Crystal; Case; Functional; Remark; Result
non-crystalline In–Ga–Zn oxide with [In]:[Ga]:[Zn] = 1:4:1; "O atom (bonded to 2 Ga and 1 Zn; 2.80 Å from the defect) at interstitial H (charge -1; as a hydroxyl; nearest metals Ga at 2.4 Å, Zn at 2.5 Å, Zn at 2.5 Å, Ga at 2.8 Å and In at 3.0 Å)"; HSE06 on r2SCAN geometries; "such values missed their lab check; a learned potential made the glass; it may ionize in a larger cell; metals trap two of the electrons, and in HSE06 such forms are almost never as stable as charge +1"; ¹⁷O NMR quadrupolar coupling parameter C_Q 6.01 MHz
amorphous SiO2 with 1.4 free OH per nm²; etch step (*O)3Si(OH) + HF(g) → (*O)3SiF + H2O(g) (HF replacing OH), at the Si that starts bonded to O at 1.62, O at 1.64, O at 1.64 and O at 1.66 Å, whose 1.62 Å bond breaks, 1.45 nm² cell; HSE06-D3(BJ)//r2SCAN+rVV10; "one patch of a glass that a learned potential made; one site of one small amorphous model; other bonds change too; the surface is metastable, as it has a lower form"; "theoretical E_g (thin slab with surface states, after the step, any gaseous product desorbed) 6.95 eV; position of the slab's highest occupied electronic level after the step and loss of any gaseous product (vacuum level set to zero) -8.98 eV; E_LUMO − E_vac of the slab (after the step, any gaseous product desorbed) -2.03 eV"